[rev-vdW-DF2] Si-terminated TaSi₂(10-12) with 5.9 Si per nm² preadsorbed plus adsorbed atomic Cl, slab area 1.53 × 10⁻¹⁴ cm² per cell (remark: the search may have missed a lower arrangement of the layer): d_min(Cl–Si), adsorbate Cl to surface Si = 2.09 angstrom
[rev-vdW-DF2] Cl adatom on Si-terminated tetragonal WSi₂(112) at an initial O coverage of 2.4 nm⁻², slab area 1.24 × 10⁻¹⁴ cm² per cell (remark: the surface itself rearranges; the layer has a lower arrangement that the search missed): d_min(Cl–Si), adsorbate Cl to surface Si = 2.10 angstrom